## polar orthorhombic (Pca21) ZrO2 with Ba on 3.12% of the cation sites and Mo on 3.12% of the cation sites, stress-free, one quasi-random Zr30BaMoO64 cell
r2SCAN+rVV10 results
effective coordination number around Ba: 7.0
mean bond length of barium atoms: 2.496 Å
effective coordination number around Zr: 6.6
mean bond length of zirconium atoms: 2.144 Å
effective coordination number around Mo: 5.7
mean bond length of molybdenum atoms: 1.949 Å

## polar orthorhombic (Pca21) HfO2 with Ba on 6.25% of the cation sites and compensating vacancies on 3.12% of the O sites, (001) film at -2% biaxial strain, one quasi-random Hf30Ba2O62 cell
r2SCAN+rVV10 results
effective coordination number around Ba: 6.7
mean bond length of barium atoms: 2.583 Å
effective coordination number around Hf: 6.6
mean bond length of hafnium atoms: 2.111 Å
effective coordination number around O: 3.2
mean bond length of oxygen atoms: 2.111 Å

## polar orthorhombic (Pca21) ZrO2 with Ba on 6.25% of the cation sites and compensating vacancies on 3.12% of the O sites, clamped to the polar phase's (001) plane at +2% biaxial strain, in its own lowest orientation, one quasi-random Zr30Ba2O62 cell
r2SCAN+rVV10 results
effective coordination number around Ba: 6.7
mean bond length of barium atoms: 2.626 Å
effective coordination number around Zr: 6.4
mean bond length of zirconium atoms: 2.143 Å
effective coordination number around O: 3.2
mean bond length of oxygen atoms: 2.144 Å

## Hf0.5Zr0.5O2 with the monoclinic P21/c structure and dual cation substitution by Ba (3.12%) and Ta (6.25%), stress-free, one quasi-random Zr15Hf14Ta2BaO64 cell
r2SCAN+rVV10 results
effective coordination number around Ba: 6.7
mean bond length of barium atoms: 2.478 Å
effective coordination number around O: 3.3
mean bond length of oxygen atoms: 2.130 Å